Computed values

compound & space group & case & functional & remark & result \\
\hline
NaH$_2$S$_2$O$_4$ & C2 & $\mathrm{Se_{O}}$ center (site 3 of 4), doped with 12.5% selenium & r2SCAN+D3(BJ)-ATM & - & calculated largest E$_g$ near the Fermi energy 3.197 eV; calculated HOMO-LUMO gap 3.197 eV \\
Cs$_4$Fe$_2$O$_5$ & C2/c & $\mathrm{Mg_{Fe}}$ center, site fraction 1/8 & HISS & not the ground state; doubtful & calculated largest E$_g$ near the Fermi energy 2.164 eV \\